{"compound": "PaOI", "space_group": "C2/m", "method": "r2SCAN+rVV10", "theoretical energy gap including spin-orbit interaction [eV]": 0.00}
{"compound": "Na₂Po₅", "space_group": "C2/m", "method": "r2SCAN+rVV10", "theoretical energy gap including spin-orbit interaction [eV]": 0.00}
{"compound": "AuPtMg₂Sr", "space_group": "I4mm", "method": "r²SCAN", "theoretical energy gap including spin-orbit interaction [eV]": 0.00}
{"compound": "TaHf₄Sc₃N₈", "space_group": "R3̄m", "method": "r²SCAN", "theoretical energy gap including spin-orbit interaction [eV]": 0.00}
{"compound": "AuFe₄V", "space_group": "F4̄3m", "method": "r²SCAN", "theoretical energy gap including spin-orbit interaction [eV]": 0.00}
{"compound": "Pt₄YLa₂Ge₃", "space_group": "P4̄m2", "method": "r²SCAN", "theoretical energy gap including spin-orbit interaction [eV]": 0.00}
{"compound": "Pt₈PdY₃", "space_group": "R3m", "method": "r²SCAN", "theoretical energy gap including spin-orbit interaction [eV]": 0.00}
{"compound": "PtPd₃Ca₄", "space_group": "P4/mmm", "method": "r²SCAN", "theoretical energy gap including spin-orbit interaction [eV]": 0.00}
{"compound": "InNi₄La₂Sb₃", "space_group": "P4̄m2", "method": "HSE06", "theoretical energy gap including spin-orbit interaction [eV]": 0.00}
{"compound": "MnPd2Te3", "space_group": "P21/m", "method": "r2SCAN+rVV10", "theoretical energy gap including spin-orbit interaction [eV]": 0.00}
{"compound": "LaAg4Sn", "space_group": "F-43m", "method": "r²SCAN", "theoretical energy gap including spin-orbit interaction [eV]": 0.00}
{"compound": "SnZnNi₁₄", "space_group": "P4/mmm", "method": "r²SCAN", "theoretical energy gap including spin-orbit interaction [eV]": 0.00}
{"compound": "SrMgSb2", "space_group": "Pnma", "method": "HSE06", "theoretical energy gap including spin-orbit interaction [eV]": 0.20}
{"compound": "AgNi₃Sr₂Sb₄", "space_group": "P4̄m2", "method": "r²SCAN", "theoretical energy gap including spin-orbit interaction [eV]": 0.00}
{"compound": "NaK₃Cs₄F₈", "space_group": "R3̄m", "method": "HSE06", "theoretical energy gap including spin-orbit interaction [eV]": 7.53}
{"compound": "FeNiAu2", "space_group": "P4mm", "method": "r²SCAN", "theoretical energy gap including spin-orbit interaction [eV]": 0.00}
{"compound": "Hf2NbPd", "space_group": "P4/mmm", "method": "r²SCAN", "theoretical energy gap including spin-orbit interaction [eV]": 0.00}
{"compound": "Hf7ZrO16", "space_group": "P-1", "method": "HSE06", "theoretical energy gap including spin-orbit interaction [eV]": 5.59}
{"compound": "Sn₂Pd₃", "space_group": "Ibam", "experiment": "Sn2Pd3 (phase not stated): band gap 0 eV (a metal, no gap)", "method": "r²SCAN", "theoretical energy gap including spin-orbit interaction [eV]": 0.00}
{"compound": "IrFeMn₆", "space_group": "P4/mmm", "method": "r²SCAN", "theoretical energy gap including spin-orbit interaction [eV]": 0.00}
{"compound": "SnNi₃Se₄", "space_group": "C2", "method": "r²SCAN", "theoretical energy gap including spin-orbit interaction [eV]": 0.00}
{"compound": "Sn₃BiSe₆", "space_group": "P2₁/m", "method": "HSE06", "theoretical energy gap including spin-orbit interaction [eV]": 0.00}
{"compound": "Y₃P₂Te", "space_group": "P3̄m1", "method": "r²SCAN", "theoretical energy gap including spin-orbit interaction [eV]": 0.00}
{"compound": "Zn₄Au₃La₂Ge", "space_group": "P4̄m2", "method": "r²SCAN", "theoretical energy gap including spin-orbit interaction [eV]": 0.00}
{"compound": "Bi₃Rh₂Mg₈", "space_group": "Cmmm", "method": "r²SCAN", "theoretical energy gap including spin-orbit interaction [eV]": 0.00}
{"compound": "Al₁₆Pt₉Sr₂", "space_group": "Immm", "method": "r²SCAN", "theoretical energy gap including spin-orbit interaction [eV]": 0.00}
{"compound": "CuZr₄Hf", "space_group": "P4/mmm", "method": "r²SCAN", "theoretical energy gap including spin-orbit interaction [eV]": 0.00}
{"compound": "Ta6W2Mo", "space_group": "C2/m", "method": "r²SCAN", "theoretical energy gap including spin-orbit interaction [eV]": 0.00}
{"compound": "AuAg₄Mg", "space_group": "C2/m", "method": "r²SCAN", "theoretical energy gap including spin-orbit interaction [eV]": 0.00}
{"compound": "PtNiGe", "space_group": "P4/nmm", "method": "HSE06", "theoretical energy gap including spin-orbit interaction [eV]": 0.00}
{"compound": "Y₄GeTe₃", "space_group": "Cmmm", "method": "HSE06", "theoretical energy gap including spin-orbit interaction [eV]": 0.00}
{"compound": "Sr3Ag4Sb4", "space_group": "Immm", "method": "r2SCAN+rVV10", "theoretical energy gap including spin-orbit interaction [eV]": 0.00}